DFT results

a 5-atom Ta cluster on bare CoSi2(111), ending in a Si-Co-Si trilayer, lowest heaped or upright form by r2SCAN+rVV10 -> shortest Ta-Ta bond length in the cluster 2.64 angstrom, shortest distance to a surface Si atom 2.49 angstrom, net atomic charge summed over the cluster, Bader method 2.96 e, μ<sub>spin</sub>(cluster), Hirshfeld 0.1 μB, adhesion energy of the cluster to the support, without cluster relaxation energy (positive = attractive) 18.36 eV
Ta_4 supported on β-Si<sub>3</sub>N<sub>4</sub> (10-10) with 4.5 NH<sub>2</sub> per nm² and 4.5 NH per nm², most stable 3D or vertical isomer by r2SCAN+rVV10 (remark: may include a change of the surface itself) -> shortest Ta-Ta bond length in the cluster 2.57 angstrom, shortest distance to a surface H atom 2.07 angstrom, net atomic charge summed over the cluster, Bader method 0.45 e, μ<sub>spin</sub>(cluster), Hirshfeld 0.2 μB, adhesion energy of the cluster to the support, without cluster relaxation energy (positive = attractive) 3.76 eV